Simulation summary

Formula & System & Method & Remark & Energy of the segregated solute minus that of the solute on an interstitial site in bulk Mo [eV] \\
\hline
bcc Mo bicrystal with N at its Σ3 (110) twist boundary & minimum-energy interstitial configuration, one solute per 0.84 nm² & r2SCAN meta-GGA & this method missed its lab check & -1.38 \\